DFT results

formula	space group	system	measured	theory	remark	result
Mg3Ca	Fm-3m	-	-	r²SCAN-L	-	ΔE_f -0.1 eV per atom
triclinic Zn₆S₂TeSe₃	P1	-	-	OFR2	-	calculated energy band gap 1.5 eV
orthorhombic intermetallic V₅Co	Cmmm	-	-	HSE	without LO-TO splitting	highest phonon wavenumber at q = 0 (without LO–TO splitting) 328 cm⁻¹
W3In	Pm-3n	-	-	GGA-PBEsol	-	bulk modulus B 256 GPa
trigonal strontium magnesium selenide (Sr₂MgSe₃)	P3̄m1	-	-	PET-OMat-S (machine-learned potential)	-	ΔE_f -1.7 eV per atom
ferroelectric orthorhombic hafnium(IV) oxide	-	(001)-plane biaxial strain: -3%	-	r²SCAN	-	energy relative to the unstrained structure 32.32 meV per atom; mean in-plane stress (negative in compression) -16.15 GPa
Ge3SeTe2	P3m1	+2.4% biaxial strain in the (0001) plane, other dimensions held	-	LDA	-	energy relative to the unstrained structure 11.72 meV per atom; mean in-plane stress (negative in compression) 3.026 GPa
trigonal intermetallic EuLaPt₂Zn₂	P3̄m1	-	-	MACE-MPA-0 (machine-learned potential)	-	bulk modulus B 65 GPa
orthorhombic sodium metaborate (NaBO₂)	Cmc2₁	-3% [010] uniaxial strain	-	HSE	-	longest Na–X distance (X = first-shell neighbor) 2.394 Å; mean transverse normal strain 1.852 %
cubic intermetallic MoAu₂	Fd3̄m	-	-	EAM (force field)	without LO-TO splitting	highest phonon wavenumber at q = 0 (without LO–TO splitting) 226 cm⁻¹
tetragonal Sr₄Sb₂O	I4mm	under uniaxial strain of +2% in the [001] direction, other dimensions fixed	-	r²SCAN	-	energy relative to the unstrained structure 2.037 meV per atom; uniaxial stress (tension positive) 1.064 GPa
tetragonal LuB₂C₂	P4/mbm	-	LuB2C2 (phase not stated): band gap 0 eV (a metal, no gap)	LDA	-	calculated energy band gap 0.0 eV
hexagonal intermetallic ZrNiAuAl	P6̄m2	-	-	GGA-PBEsol	-	elastic constant C33 301.1 GPa; elastic constant C44 66.63 GPa; polycrystalline Poisson's ratio ν (Hill average) 0.306; longitudinal wave speed c_L in a polycrystal 5.139 km/s; transverse acoustic velocity v_T in polycrystalline form 2.719 km/s; elastic-constant Debye temperature T_D 357.8 K
monoclinic Cd₃S₂Se	C2/c	-	-	r²SCAN	-	ΔE_f -0.7 eV per atom
rhombohedral gallium aluminum arsenide (Ga₆AlAs₇)	R3m	-	-	GGA-PBEsol	-	lowest optical phonon frequency at Γ (imaginary shown as negative) 33.90 cm⁻¹; Tr(κ_L)/3 at room temperature 27.76 W/m-K; lattice thermal conductivity perpendicular to the c axis at room temperature 30.18 W/m-K; c-axis phonon thermal conductivity κ_ph at room temperature 22.91 W/m-K; isotropic average of the lattice thermal conductivity tensor at room temperature in the absence of isotopic disorder 28.19 W/m-K
orthorhombic intermetallic TiW	Imma	at the lattice parameters of TiV	-	GGA-PBEsol	-	ρ(300 K) 17 μΩ cm
Ge3S5Se	R3	-	-	rVV10	doubtful: the gap is so narrow that the bands may be inverted	electron band mass 0.31 m_0
tetragonal SiGe	P4̄m2	-	-	PBEsol on HSE06 bands + spin-orbit coupling	doubtful	μ_h in the basal plane at room temperature 1441 cm²/(V s); 300 K hole mobility along the crystallographic c axis 1336 cm²/(V s); longitudinal hole mobility μ_h (along the stress, T = 300 K) 1441 cm²/(V s); average μ_h normal to the stress axis at room temperature 1389 cm²/(V s)
YCuSnSe2S	Cc	-	-	BEEF-vdW	-	electron band mass 0.58 m_0
triclinic MgZn₃Ge₄As₈	P1	-	-	PET-OMat-S (machine-learned potential)	-	volume per atom 24 Å3/atom
cubic magnesium cadmium sulfide (Mg₃CdS₄)	P4̄3m	-	-	PET-OMAD-S (machine-learned potential)	-	Tr(κ_L)/3 at room temperature 8.302 W/m-K; isotropic average of the lattice thermal conductivity tensor at room temperature in the absence of isotopic disorder 8.521 W/m-K
monoclinic La₂Y₂PSbBi₂	P2/m	(100)-plane biaxial strain: +2.4%	-	GGA-PBEsol	-	volume per atom 31 Å3/atom
cubic intermetallic TiRh₇	Fm3̄m	(001)-plane biaxial strain: +1%	-	HSEsol	-	calculated energy band gap 0.0 eV
TiAuInGa	Pmmm	-	-	r²SCAN	-	density of states within about 0.4 eV of the Fermi energy 0.489 states/eV per atom; maximum zone-centre vibrational frequency of the computational cell 239.3 cm⁻¹; ΔE_mix vs. P4/mmm TiAuIn₂ and P4/mmm TiAuGa₂ 27.25 meV per atom